Relaxed structures from a DFT study of the solute Pt on the (100) surface of Cu (Fm-3m); unreconstructed, with the step along [011], on the vicinal (9 -1 1) surface with terraces 11.4 Å wide, one Pt per 7.6 Å of step

They can include metastable forms, forms that only their symmetry keeps from distorting, and reference structures, such as a clean host or a free molecule. Many lattices were held, and may come from another functional.

A slab (80 Cu and 1 Pt atoms), relaxed in PBEsol with the first 39 atoms held:
81
Lattice="7.5721 0 0 3.786 11.4974 0 0 0 24.2" pbc="T T F"
Cu 1.262 2.078 5.507
Cu 3.786 2.078 5.507
Cu 6.31 2.078 5.507
Cu 3.786 4.571 5.898
Cu 6.31 4.571 5.898
Cu 8.834 4.571 5.898
Cu 3.786 7.065 6.29
Cu 6.31 7.065 6.29
Cu 8.834 7.065 6.29
Cu 3.786 9.558 6.682
Cu 6.31 9.558 6.682
Cu 8.834 9.558 6.682
Cu 2.524 0.554 7.074
Cu 5.048 0.554 7.074
Cu 7.572 0.554 7.074
Cu 2.524 3.048 7.466
Cu 5.048 3.048 7.466
Cu 7.572 3.048 7.466
Cu 2.524 5.541 7.857
Cu 5.048 5.541 7.857
Cu 7.572 5.541 7.857
Cu 5.048 8.034 8.249
Cu 7.572 8.034 8.249
Cu 10.096 8.034 8.249
Cu 5.048 10.528 8.641
Cu 7.572 10.528 8.641
Cu 10.096 10.528 8.641
Cu 1.262 1.524 9.033
Cu 3.786 1.524 9.033
Cu 6.31 1.524 9.033
Cu 3.786 4.017 9.425
Cu 6.31 4.017 9.425
Cu 8.834 4.017 9.425
Cu 3.786 6.511 9.816
Cu 6.31 6.511 9.816
Cu 8.834 6.511 9.816
Cu 3.786 9.004 10.208
Cu 6.31 9.004 10.208
Cu 8.834 9.004 10.208
Cu 5.049 0.001 10.607
Cu 7.571 0.001 10.607
Cu 6.31 11.496 10.604
Cu 2.524 2.481 11.001
Cu 5.048 2.482 11.004
Cu 7.572 2.482 11.004
Cu 2.524 4.979 11.375
Cu 5.048 4.978 11.381
Cu 7.572 4.978 11.381
Cu 2.524 7.483 11.775
Cu 5.047 7.479 11.778
Cu 7.573 7.479 11.778
Cu 5.048 9.977 12.18
Cu 7.572 9.977 12.18
Cu 10.096 9.982 12.179
Cu 1.263 0.943 12.592
Cu 3.785 0.943 12.592
Cu 6.31 0.948 12.596
Cu 1.253 3.443 12.95
Cu 3.795 3.443 12.95
Cu 6.31 3.453 12.965
Cu 6.31 5.942 13.338
Cu 3.793 5.96 13.331
Cu 8.827 5.96 13.331
Cu 6.31 8.443 13.725
Cu 3.784 8.453 13.725
Cu 8.837 8.453 13.725
Cu 3.789 10.977 14.197
Cu 6.31 10.96 14.192
Cu 8.831 10.977 14.197
Cu 2.524 1.911 14.516
Cu 5.052 1.952 14.501
Cu 7.568 1.952 14.501
Pt 2.524 4.426 14.944
Cu 5.077 4.432 14.894
Cu 7.543 4.432 14.894
Cu 5.051 6.912 15.247
Cu 7.569 6.912 15.247
Cu 2.524 6.95 15.284
Cu 5.046 9.363 15.598
Cu 7.574 9.363 15.598
Cu 10.096 9.388 15.597

A slab (80 Cu and 1 Pt atoms), relaxed in PBEsol with the first 39 atoms held:
81
Lattice="7.5721 0 0 3.786 11.4974 0 0 0 24.2" pbc="T T F"
Cu 1.262 2.078 5.507
Cu 3.786 2.078 5.507
Cu 6.31 2.078 5.507
Cu 3.786 4.571 5.898
Cu 6.31 4.571 5.898
Cu 8.834 4.571 5.898
Cu 3.786 7.065 6.29
Cu 6.31 7.065 6.29
Cu 8.834 7.065 6.29
Cu 3.786 9.558 6.682
Cu 6.31 9.558 6.682
Cu 8.834 9.558 6.682
Cu 2.524 0.554 7.074
Cu 5.048 0.554 7.074
Cu 7.572 0.554 7.074
Cu 2.524 3.048 7.466
Cu 5.048 3.048 7.466
Cu 7.572 3.048 7.466
Cu 2.524 5.541 7.857
Cu 5.048 5.541 7.857
Cu 7.572 5.541 7.857
Cu 5.048 8.034 8.249
Cu 7.572 8.034 8.249
Cu 10.096 8.034 8.249
Cu 5.048 10.528 8.641
Cu 7.572 10.528 8.641
Cu 10.096 10.528 8.641
Cu 1.262 1.524 9.033
Cu 3.786 1.524 9.033
Cu 6.31 1.524 9.033
Cu 3.786 4.017 9.425
Cu 6.31 4.017 9.425
Cu 8.834 4.017 9.425
Cu 3.786 6.511 9.816
Cu 6.31 6.511 9.816
Cu 8.834 6.511 9.816
Cu 3.786 9.004 10.208
Cu 6.31 9.004 10.208
Cu 8.834 9.004 10.208
Cu 0.001 0.001 10.606
Cu 2.523 0.001 10.606
Cu 5.048 0.004 10.602
Cu 2.521 2.489 11.001
Cu 5.048 2.492 11.001
Cu 7.575 2.489 11.001
Cu 2.522 4.978 11.383
Cu 5.048 4.981 11.38
Cu 7.574 4.978 11.383
Cu 2.525 7.475 11.774
Cu 5.048 7.475 11.776
Cu 7.571 7.475 11.774
Cu 5.048 9.974 12.181
Cu 7.565 9.98 12.178
Cu 10.103 9.98 12.178
Cu 1.262 0.949 12.593
Cu 3.772 0.982 12.578
Cu 6.324 0.982 12.578
Cu 1.262 3.449 12.969
Cu 3.785 3.465 12.963
Cu 6.311 3.465 12.963
Cu 3.786 5.947 13.339
Cu 6.31 5.947 13.339
Cu 8.834 5.94 13.339
Cu 3.788 8.437 13.721
Cu 6.308 8.437 13.721
Cu 8.834 8.418 13.727
Cu 3.818 10.968 14.207
Cu 6.278 10.968 14.207
Pt 8.834 10.998 14.256
Cu 2.521 1.955 14.506
Cu 5.048 2.01 14.528
Cu 7.575 1.955 14.506
Cu 2.524 4.43 14.873
Cu 7.572 4.43 14.873
Cu 5.048 4.456 14.874
Cu 2.529 6.895 15.251
Cu 5.048 6.918 15.255
Cu 7.567 6.895 15.251
Cu 5.048 9.344 15.61
Cu 7.543 9.327 15.628
Cu 10.125 9.327 15.628

A slab (80 Cu and 1 Pt atoms), relaxed in PBEsol with the first 39 atoms held:
81
Lattice="7.5721 0 0 3.786 11.4974 0 0 0 24.2" pbc="T T F"
Cu 1.262 2.078 5.507
Cu 3.786 2.078 5.507
Cu 6.31 2.078 5.507
Cu 3.786 4.571 5.898
Cu 6.31 4.571 5.898
Cu 8.834 4.571 5.898
Cu 3.786 7.065 6.29
Cu 6.31 7.065 6.29
Cu 8.834 7.065 6.29
Cu 3.786 9.558 6.682
Cu 6.31 9.558 6.682
Cu 8.834 9.558 6.682
Cu 2.524 0.554 7.074
Cu 5.048 0.554 7.074
Cu 7.572 0.554 7.074
Cu 2.524 3.048 7.466
Cu 5.048 3.048 7.466
Cu 7.572 3.048 7.466
Cu 2.524 5.541 7.857
Cu 5.048 5.541 7.857
Cu 7.572 5.541 7.857
Cu 5.048 8.034 8.249
Cu 7.572 8.034 8.249
Cu 10.096 8.034 8.249
Cu 5.048 10.528 8.641
Cu 7.572 10.528 8.641
Cu 10.096 10.528 8.641
Cu 1.262 1.524 9.033
Cu 3.786 1.524 9.033
Cu 6.31 1.524 9.033
Cu 3.786 4.017 9.425
Cu 6.31 4.017 9.425
Cu 8.834 4.017 9.425
Cu 3.786 6.511 9.816
Cu 6.31 6.511 9.816
Cu 8.834 6.511 9.816
Cu 3.786 9.004 10.208
Cu 6.31 9.004 10.208
Cu 8.834 9.004 10.208
Cu 2.524 0.001 10.607
Cu 5.049 0.002 10.608
Cu 7.572 0.002 10.608
Cu 2.524 2.48 11.004
Cu 5.05 2.483 11.004
Cu 7.57 2.483 11.004
Cu 2.524 4.976 11.38
Cu 5.049 4.979 11.382
Cu 7.571 4.979 11.382
Cu 2.524 7.476 11.77
Cu 5.05 7.482 11.778
Cu 7.57 7.482 11.778
Cu 5.047 9.982 12.181
Cu 7.573 9.982 12.181
Cu 10.096 9.983 12.179
Cu 1.26 0.947 12.595
Cu 3.788 0.947 12.595
Cu 6.31 0.948 12.597
Cu 1.262 3.451 12.957
Cu 3.786 3.451 12.957
Cu 6.31 3.457 12.959
Cu 3.787 5.941 13.334
Cu 8.833 5.941 13.334
Cu 6.31 5.952 13.34
Cu 3.8 8.435 13.703
Cu 8.82 8.435 13.703
Cu 6.31 8.459 13.735
Cu 3.796 10.986 14.211
Cu 6.31 10.971 14.196
Cu 8.824 10.986 14.211
Cu 2.524 1.952 14.494
Cu 5.047 1.969 14.496
Cu 7.573 1.969 14.496
Cu 2.524 4.428 14.862
Cu 5.049 4.446 14.865
Cu 7.571 4.446 14.865
Cu 5.052 6.918 15.248
Cu 7.568 6.918 15.248
Cu 2.524 6.863 15.253
Cu 5.069 9.378 15.632
Cu 7.551 9.378 15.632
Pt 10.096 9.343 15.672

A slab (81 Cu and 1 Pt atoms), relaxed in PBEsol with the first 39 atoms held:
82
Lattice="7.5721 0 0 3.786 11.4974 0 0 0 24.2" pbc="T T F"
Cu 1.262 2.078 5.507
Cu 3.786 2.078 5.507
Cu 6.31 2.078 5.507
Cu 3.786 4.571 5.898
Cu 6.31 4.571 5.898
Cu 8.834 4.571 5.898
Cu 3.786 7.065 6.29
Cu 6.31 7.065 6.29
Cu 8.834 7.065 6.29
Cu 3.786 9.558 6.682
Cu 6.31 9.558 6.682
Cu 8.834 9.558 6.682
Cu 2.524 0.554 7.074
Cu 5.048 0.554 7.074
Cu 7.572 0.554 7.074
Cu 2.524 3.048 7.466
Cu 5.048 3.048 7.466
Cu 7.572 3.048 7.466
Cu 2.524 5.541 7.857
Cu 5.048 5.541 7.857
Cu 7.572 5.541 7.857
Cu 5.048 8.034 8.249
Cu 7.572 8.034 8.249
Cu 10.096 8.034 8.249
Cu 5.048 10.528 8.641
Cu 7.572 10.528 8.641
Cu 10.096 10.528 8.641
Cu 1.262 1.524 9.033
Cu 3.786 1.524 9.033
Cu 6.31 1.524 9.033
Cu 3.786 4.017 9.425
Cu 6.31 4.017 9.425
Cu 8.834 4.017 9.425
Cu 3.786 6.511 9.816
Cu 6.31 6.511 9.816
Cu 8.834 6.511 9.816
Cu 3.786 9.004 10.208
Cu 6.31 9.004 10.208
Cu 8.834 9.004 10.208
Cu 0.001 0.003 10.605
Cu 2.524 0.004 10.599
Cu 5.047 0.003 10.605
Cu 2.524 2.492 11
Cu 5.049 2.49 11.005
Cu 7.571 2.49 11.005
Cu 2.524 4.972 11.39
Cu 5.05 4.977 11.389
Cu 7.57 4.977 11.389
Cu 2.524 7.473 11.771
Cu 5.052 7.479 11.777
Cu 7.568 7.479 11.777
Cu 5.047 9.979 12.172
Cu 7.573 9.979 12.172
Cu 10.096 9.975 12.171
Cu 1.264 0.964 12.579
Cu 3.784 0.964 12.579
Cu 6.31 0.965 12.576
Cu 1.252 3.446 12.976
Cu 3.796 3.446 12.976
Cu 6.31 3.439 12.983
Cu 3.785 5.946 13.34
Cu 8.835 5.946 13.34
Cu 6.31 5.954 13.342
Cu 3.786 8.44 13.719
Cu 8.834 8.44 13.719
Cu 6.31 8.461 13.738
Cu 3.838 10.945 14.131
Cu 8.782 10.945 14.131
Cu 6.31 10.966 14.168
Cu 2.524 1.956 14.494
Cu 5.021 1.963 14.574
Cu 7.599 1.963 14.574
Cu 2.524 4.44 14.866
Cu 5.046 4.452 14.872
Cu 7.574 4.452 14.872
Cu 2.524 6.93 15.245
Cu 5.047 6.926 15.247
Cu 7.573 6.926 15.247
Cu 5.045 9.385 15.618
Cu 7.575 9.385 15.618
Cu 10.096 9.382 15.624
Pt 6.31 0.368 15.999

A slab (81 Cu and 1 Pt atoms), relaxed in PBEsol with the first 39 atoms held:
82
Lattice="7.5721 0 0 3.786 11.4974 0 0 0 24.2" pbc="T T F"
Cu 1.262 2.078 5.507
Cu 3.786 2.078 5.507
Cu 6.31 2.078 5.507
Cu 3.786 4.571 5.898
Cu 6.31 4.571 5.898
Cu 8.834 4.571 5.898
Cu 3.786 7.065 6.29
Cu 6.31 7.065 6.29
Cu 8.834 7.065 6.29
Cu 3.786 9.558 6.682
Cu 6.31 9.558 6.682
Cu 8.834 9.558 6.682
Cu 2.524 0.554 7.074
Cu 5.048 0.554 7.074
Cu 7.572 0.554 7.074
Cu 2.524 3.048 7.466
Cu 5.048 3.048 7.466
Cu 7.572 3.048 7.466
Cu 2.524 5.541 7.857
Cu 5.048 5.541 7.857
Cu 7.572 5.541 7.857
Cu 5.048 8.034 8.249
Cu 7.572 8.034 8.249
Cu 10.096 8.034 8.249
Cu 5.048 10.528 8.641
Cu 7.572 10.528 8.641
Cu 10.096 10.528 8.641
Cu 1.262 1.524 9.033
Cu 3.786 1.524 9.033
Cu 6.31 1.524 9.033
Cu 3.786 4.017 9.425
Cu 6.31 4.017 9.425
Cu 8.834 4.017 9.425
Cu 3.786 6.511 9.816
Cu 6.31 6.511 9.816
Cu 8.834 6.511 9.816
Cu 3.786 9.004 10.208
Cu 6.31 9.004 10.208
Cu 8.834 9.004 10.208
Cu 0 0 10.601
Cu 2.524 0 10.601
Cu 5.048 0.004 10.612
Cu 2.522 2.482 11.008
Cu 5.048 2.485 10.998
Cu 7.574 2.482 11.008
Cu 2.522 4.976 11.387
Cu 5.048 4.979 11.378
Cu 7.574 4.976 11.387
Cu 2.523 7.482 11.773
Cu 5.048 7.471 11.778
Cu 7.573 7.482 11.773
Cu 5.048 9.977 12.17
Cu 7.574 9.979 12.175
Cu 10.094 9.979 12.175
Cu 1.262 0.949 12.59
Cu 3.779 0.95 12.59
Cu 6.318 0.95 12.59
Cu 1.262 3.45 12.974
Cu 3.779 3.452 12.956
Cu 6.317 3.452 12.956
Cu 3.776 5.942 13.335
Cu 6.321 5.942 13.335
Cu 8.834 5.945 13.34
Cu 3.79 8.445 13.717
Cu 6.306 8.445 13.717
Cu 8.834 8.458 13.718
Cu 3.785 10.946 14.177
Cu 6.311 10.946 14.177
Cu 8.834 10.98 14.193
Cu 2.568 1.896 14.53
Cu 7.528 1.896 14.53
Cu 5.048 1.954 14.479
Cu 5.048 4.44 14.842
Cu 2.568 4.477 14.921
Cu 7.528 4.477 14.921
Cu 2.528 6.94 15.238
Cu 5.048 6.897 15.238
Cu 7.568 6.94 15.238
Cu 5.048 9.35 15.595
Cu 7.575 9.377 15.595
Cu 10.093 9.377 15.595
Pt 1.262 2.946 16.298
